Simulation summary

Calculations on Zn₁₅Ti₁₆RuO₄₈ (R3) with HSEsol yield a volume of 10 Å³ per atom.
With RPBE, we obtain for a (011̄11)-oriented La₅Au₂Bi₃Sb₂ surface (R3m) an adsorption energy of H by RPBE of -0.14 eV.
With DFT (r2SCAN), we obtain for Ge₃N₄ (I4̄3d) a density of 5.74 g/cm³, an energy above competing phases of 57 meV/atom and a cohesive energy of 4.47 eV/atom. Experimentally, Ge3N4 (rhombohedral, R-3) has a density of 5.29 g/cm³ (X-ray).
Calculations on Hf₂GeAsS₄ (P3̄m1) with hybrid DFT (HSE06) yield a volume of 26 Å³ per atom.